Calculated properties

We ran mBEEF on the (100) surface of MgPtPd4 (space group Cmmm) (5.9 Å film) and found that its near-Fermi-level density of states (DOS, window half-width ≈ 0.2 eV) is 1.077 states/eV per atom.

We ran DFT-r2SCAN on ScAlGe (space group P4/nmm) and found that its near-Fermi-level density of states (DOS, window half-width ≈ 0.2 eV) is 0.484 states/eV per atom.

When the (11-20) surface of Hf4C2AsS (space group P-6m2) (6.7 Å film) is calculated with DFT-PBEsol, the near-Fermi-level density of states (DOS, window half-width ≈ 0.2 eV) is 0.383 states/eV per atom.

We ran DFT-PBEsol on the (10-10) facet of RuRh2Ga3 (space group P-3m1) (11.0 Å film) and found that its near-Fermi-level density of states (DOS, window half-width ≈ 0.2 eV) is 0.462 states/eV per atom.

We ran SOGGA on a (010) surface slab of Ba2YS3 (about 13 Å thick (on the ordered crystal's own axes)) and found that its near-Fermi-level density of states (DOS, window half-width ≈ 0.2 eV) is 0.394 states/eV per atom.

We ran DFT-HSE06 on the (11-20) facet of HfTiNbN3 (space group P3m1) (9.3 Å film) and found that its near-Fermi-level density of states (DOS, window half-width ≈ 0.2 eV) is 0.314 states/eV per atom.

When the (010) facet of Sr4Cu2Al3 (space group C2/m) (6.0 Å film) is calculated with DFT-HSE06, the near-Fermi-level density of states (DOS, window half-width ≈ 0.2 eV) is 0.571 states/eV per atom.

When the (100) facet of SrMgPdGe2 (space group I-4m2) (6.4 Å film) is calculated with DFT-HSE06 (remark: doubtful), the near-Fermi-level density of states (DOS, window half-width ≈ 0.2 eV) is 0.378 states/eV per atom.

When the (100) facet of SrRuP (space group P4/nmm) (8.0 Å film) is calculated with r2SCAN+SOC, the near-Fermi-level density of states (DOS, window half-width ≈ 0.2 eV) is 0.745 states/eV per atom.

We ran DFT-r2SCAN on a sheet of TiVSn2S8 (space group P2/m) (1 layer) and found that its near-Fermi-level density of states (DOS, window half-width ≈ 0.2 eV) is 0.135 states/eV per atom, its degree of spin polarisation around E_F is 90.39 % and its maximum local spin moment is 1.025 Bohr magnetons.

When Mo4InGeC2 (space group P-6m2) is calculated with DFT (LDA), the near-Fermi-level density of states (DOS, window half-width ≈ 0.2 eV) is 0.519 states/eV per atom.

When ordered Mg1.5Zn0.5Au (space group P4/mmm) is calculated with OFR2, the near-Fermi-level density of states (DOS, window half-width ≈ 0.2 eV) is 0.278 states/eV per atom.

When K2MgCoH6 (space group P-3m1) is calculated with DFT-PBEsol, the near-Fermi-level density of states (DOS, window half-width ≈ 0.2 eV) is 0.288 states/eV per atom, the VRH shear modulus G is 15.69 GPa, the isotropic Young's modulus in the Voigt–Reuss–Hill (VRH) scheme is 38.21 GPa, the single-crystal elastic constant C11 is 36.91 GPa, the single-crystal elastic constant C12 is 12.81 GPa and the single-crystal elastic constant C13 is 1.42 GPa.

We ran DFT-r2SCAN on the (100) facet of ordered TiTa0.5Nb0.5N2 (space group I4/mmm) (4.3 Å film) and found that its near-Fermi-level density of states (DOS, window half-width ≈ 0.2 eV) is 0.620 states/eV per atom.

When the (100) facet of Rh2Pt (space group I4/mmm) (9.5 Å film) is calculated with r2SCAN+SOC (remark: doubtful), the near-Fermi-level density of states (DOS, window half-width ≈ 0.2 eV) is 1.636 states/eV per atom.

When Mg2PdAl (space group P63/mmc) is calculated with r2SCAN+SOC, the near-Fermi-level density of states (DOS, window half-width ≈ 0.2 eV) is 0.301 states/eV per atom.